{"formula": "Zr2Se2S", "sg": "C2/c, No. 15", "xc": "DFT (r2SCAN)", "wavelength of the reflectance dip [nm]": 560, "reflectivity at the dip [%]": 27}
{"formula": "Sc5CuAg4", "sg": "P4/mmm, No. 123", "xc": "DFT (r2SCAN)", "wavelength of the reflectance dip [nm]": 520, "reflectivity at the dip [%]": 32}
{"formula": "Mg3Ni4As4", "sg": "Immm, No. 71", "xc": "DFT (r2SCAN)", "wavelength of the reflectance dip [nm]": 460, "reflectivity at the dip [%]": 39}
{"formula": "Ti2IrCu", "sg": "Cmcm, No. 63", "xc": "DFT (r2SCAN)", "wavelength of the reflectance dip [nm]": 460, "reflectivity at the dip [%]": 37}